Calculated properties

When Tl2VCl5F (I4mm, No. 107) is calculated with r2SCAN meta-GGA (remark: doubtful: the cell and its end members may not have kept one structure), the energy of mixing from Tl2VF6 and Tl2VCl6 in the Fm-3m structure is -29.33 meV/atom.

When Tl2VCl3F3 (Fmm2, No. 42) is calculated with SCAN+rVV10 (remark: doubtful: it includes the strain energy of another functional's geometry), the energy of mixing from Tl2VF6 and Tl2VCl6 in the Fm-3m structure is -30.78 meV/atom.